DFT results

Q: What does r2SCAN give for CrThS3 (Pnma)?
A: The ΔEf is -1.8 eV per atom.

Q: What does r2SCAN give for orthorhombic BaTaAg (Cmmm, orthorhombic)?
A: The ΔEf is -0.1 eV per atom.

Q: What does PBEsol give for cubic Ti₂Co₃IrIn₂ (Pn3̄m, cubic)?
A: The ΔEf is -0.3 eV per atom.

Q: What does r2SCAN+rVV10 give for orthorhombic CuRu₂OI₆ (Immm, orthorhombic)?
A: The ΔEf is -0.1 eV per atom.

Task: estimate the r2SCAN result for Ag2MoS4 (I-42m).
Answer: ΔEf -0.4 eV per atom

Task: estimate the r2SCAN+rVV10 result for rhombohedral Y₂C₃Sb (R3̄m, rhombohedral).
Answer: ΔEf -0.4 eV per atom

Task: estimate the r2SCAN+rVV10 result for orthorhombic VTeF (Cmc2₁, orthorhombic).
Answer: ΔEf -1.8 eV per atom

Q: What does r2SCAN give for tetragonal Cr₄CoAl₃ (P4/mmm, tetragonal)?
A: The ΔEf is -0.2 eV per atom.

Q: What does r2SCAN give for trigonal CoGaGe₂ (P3̄m1, trigonal)?
A: The ΔEf is 0.0 eV per atom.

Task: estimate the r2SCAN result for monoclinic ScTiPt₂ (P2₁/m, monoclinic).
Answer: ΔEf -1.1 eV per atom

Q: What does r2SCAN give for orthorhombic NbPt₃Si (Cmcm, orthorhombic)?
A: The ΔEf is -0.6 eV per atom.

Task: estimate the r2SCANh result for KNaNdTaO5 (P4/nmm).
Answer: ΔEf -3.0 eV per atom

Q: What does r2SCAN+rVV10 give for hexagonal Li₂₆MgBi₉ (P6₃/mcm, hexagonal)?
A: The ΔEf is -0.6 eV per atom.

Q: What does r2SCAN give for monoclinic Sn₂Sb₂O₅ (P2₁/c, monoclinic)?
A: The ΔEf is -1.4 eV per atom.

Task: estimate the r2SCAN result for hexagonal ScFe₂Ge (P6₃/mmc, hexagonal).
Answer: ΔEf -0.1 eV per atom

Q: What does r2SCAN+rVV10 give for monoclinic GaSnSbSe₅ (C2/m, monoclinic) (no spin)?
A: The ΔEf is -0.4 eV per atom.